[BLYP] SrCaTiSnO6 (Pmmm) (remark: doubtful: the cell and its end members may not have kept one structure): mixing energy relative to Sr2TiSnO6 and Ca2TiSnO6 in the P4/mmm structure = 1.485 meV per atom